Q: What does rVV10 give for Ca2CdI6 (C2/m) (remark: without LO-TO splitting)?
A: The ω_max(Γ) is 203 cm⁻¹.